1. MnFe2PtNi2 (P4mm), (110) surface, 3.7 Å film: GGA-PBEsol (remark: not the ground state) specific surface energy 2.36 J/m^2
2. MgTaRh2 (P4/mmm), (110) surface, 4.3 Å film: PBEsol+SOC specific surface energy 1.94 J/m^2
3. intermetallic Mn2FeCo (11-20) (R3m), 6.1 Å film: MACE-MPA-0 (machine-learned potential) specific surface energy 2.65 J/m^2
4. calcium nickel indium germanide Ca3NiIn3Ge2 (P-62m), (10-10) slab, 6.3 Å film: PET-OMat-S (machine-learned potential) specific surface energy 0.83 J/m^2
5. magnesium zinc sulfide MgZnS2 (I-42d), (110) slab, 7.8 Å film: r²SCAN specific surface energy 0.60 J/m^2
6. intermetallic MgYAl4 (100) (Immm), 4.5 Å film: r²SCAN specific surface energy 1.16 J/m^2
7. intermetallic MgLaCuGa2 (100) (I-4m2), 4.3 Å film: HSE (remark: doubtful: it includes the strain energy of another functional's geometry) specific surface energy 1.10 J/m^2
8. K1 Li2 Sb1 Se4 (100) (I-42m), 10.5 Å film: r²SCAN specific surface energy 0.27 J/m^2
9. CaPd4P2 (P42/mnm), (001) surface, 3.7 Å film: HISS (remark: doubtful: it includes the strain energy of another functional's geometry) specific surface energy 1.12 J/m^2
10. intermetallic PtHg (110) (P4/mmm), 8.4 Å film: GGA-PBEsol specific surface energy 1.12 J/m^2
11. intermetallic Pd5Au7 (100) (C2/m), 12.8 Å film: r²SCAN+SOC (remark: doubtful: it includes the strain energy of another functional's geometry) specific surface energy 1.41 J/m^2
12. C2 Ge1 Nb4 Sb1 (11-20) (P-6m2), 4.9 Å film: vdW-DF2 (remark: doubtful: it includes the strain energy of another functional's geometry) specific surface energy 1.50 J/m^2
13. yttrium vanadium oxide YVO3 (Pnma), (100) slab, 11.2 Å film: r²SCAN specific surface energy 1.50 J/m^2
14. Heusler ScCu2Ga (110), 6.5 Å film: HISS (remark: doubtful: it includes the strain energy of another functional's geometry) specific surface energy 1.51 J/m^2
15. intermetallic Sr2MgSn (110) (Fm-3m), 11.3 Å film: r²SCAN+D3(BJ)-ATM specific surface energy 0.61 J/m^2
16. intermetallic Nb2Pd (101) (I4/mcm), 9.9 Å film: BEEF-vdW (remark: doubtful: it includes the strain energy of another functional's geometry) specific surface energy 2.05 J/m^2
17. lithium ruthenium oxide LiRuO3 (Pnma), (001) slab, 10.0 Å film: GGA-PBEsol specific surface energy 1.08 J/m^2
18. intermetallic Au6Ag5Cu (001) (Immm), 18.2 Å film: PET-OMAD-S (machine-learned potential) specific surface energy 1.19 J/m^2
19. PdIn2 (Fm-3m), (111) surface, 7.3 Å film: r²SCAN+D3(BJ) specific surface energy 1.04 J/m^2
20. Al1 As1 Ga1 N1 (100) (Pmn2_1), 5.2 Å film: HISS (remark: doubtful: it includes the strain energy of another functional's geometry) specific surface energy 0.93 J/m^2
21. RuAsSe (P21/c), (001) surface, 14.1 Å film: r²SCAN specific surface energy 1.03 J/m^2
22. CdHgSSe (Pmn21), (100) surface, 10.6 Å film: GGA-PBEsol specific surface energy 0.25 J/m^2
23. As1 Ba1 F1 (010) (C2/m), 4.5 Å film: GGA-PBEsol specific surface energy 0.37 J/m^2
24. intermetallic SrRuGa (101) (P4/nmm), 3.8 Å film: GGA-PBEsol specific surface energy 1.12 J/m^2
25. intermetallic Ta3Al2 (100) (P4/mbm), 10.4 Å film: r²SCAN specific surface energy 2.89 J/m^2
26. Ce1 Cl1 Te1 (001) (P4/nmm), 8.1 Å film: DFT-LDA (remark: doubtful: it includes the strain energy of another functional's geometry) specific surface energy 0.54 J/m^2
27. intermetallic AuHf (001) (P4/nmm), 18.8 Å film: r²SCAN specific surface energy 2.51 J/m^2
28. intermetallic RuRh2Pt (100) (I-4m2), 3.8 Å film: GGA-PBEsol specific surface energy 2.81 J/m^2
29. Cd1 Hg3 S2 Te2 (11-20) (R3m), 10.9 Å film: rMS-RPBEl (remark: doubtful: it includes the strain energy of another functional's geometry) specific surface energy 0.00 J/m^2
30. beryllium zinc telluride BeZnTe2 (Pmc2_1), (010) slab, 7.1 Å film: HSE specific surface energy 0.30 J/m^2
31. potassium hexafluoroarsenate (KAsF6) (R-3m), (11-20) slab, 11.2 Å film: PET-MAD-S 1.6 (machine-learned potential) specific surface energy 0.12 J/m^2
32. intermetallic Mg5Y (10-10) (R32), 8.0 Å film: r²SCAN (remark: doubtful: it includes the strain energy of another functional's geometry) specific surface energy 0.85 J/m^2